According to r2SCAN+rVV10 with HSE06 band edges, trigonal SrZn2P2(0001) deposited on trigonal TiS2(0001) has a valence offset (film less substrate) of 0.04 eV and a conduction offset (film less substrate) of 0.87 eV.
According to r2SCAN+rVV10, monoclinic Y2MoO6(010) grown on orthorhombic Sr2Si(001) has a work of separation of 1.25 J/m², a shortest distance across of 2.40 Å and an interface dipole of 2.18 eV.
At the r2SCAN+rVV10 level, CuZn(110) on ZrO2(210) (polar orthorhombic hafnia structure) (remark: this method failed a lab check: a work of adhesion's change between two substrates) shows a work of separation of 1.08 J/m², a work of adhesion (at most twice the metal's surface energy) of 1.08 J/m² and a contact angle of 109 degrees.
According to r2SCAN with HSE06 band edges, AlGaN2(0001) covered by TaRu (remark: this method failed its lab check) has an electron barrier of 1.49 eV and a hole barrier of 2.69 eV.
According to r2SCAN+rVV10 with HSE06 band edges, P63/mmc Sm(0001) on Cmce BaSiN2(010) (remark: this method failed a lab check: a barrier's change between two metals on one substrate; 4f levels left out) has an electron barrier of 1.69 eV and a hole barrier of 2.45 eV.
According to r2SCAN with HSE06 band edges, Si(110) covered by TaSi2, with Mg segregation (remark: this method failed its lab check) has an electron barrier of 0.25 eV and a hole barrier of 0.87 eV.
According to r2SCAN+rVV10, hexagonal Ti2AlN(0001) grown on trigonal Si3N4(10-10) has a shortest distance across of 2.04 Å and an interface dipole of -0.84 eV.
At the r2SCAN with HSE06 band edges level, β-Ga2O3(001) covered by ScCo (remark: this method failed its lab check) shows an electron barrier of -0.07 eV and a hole barrier of 4.26 eV.
According to r2SCAN+rVV10 with HSE06 band edges, P-6m2 ZrTe(10-11) on P63/mmc BaNiO3(10-10) (remark: this method failed a lab check: a barrier's change between two metals on one substrate) has an electron barrier of 0.59 eV and a hole barrier of 2.61 eV.
At the r2SCAN meta-GGA level, the a-Al0.6Hf0.4O1.03N0.44–GaN interface (remark: a learned potential made the glass) shows an insulator density of 6.053 g/cm³ and an insulator's optical permittivity of 3.970.
At the r2SCAN with HSE06 band edges level, Er3Si5 on Si(001), with segregated Hf (remark: this method failed its lab check; 4f levels left out) shows an electron barrier of 0.17 eV and a hole barrier of 0.95 eV.
According to r2SCAN with HSE06 band edges, Ge(111) covered by NbPd3 (remark: this method failed its lab check) has an electron barrier of 0.62 eV and a hole barrier of 0.04 eV.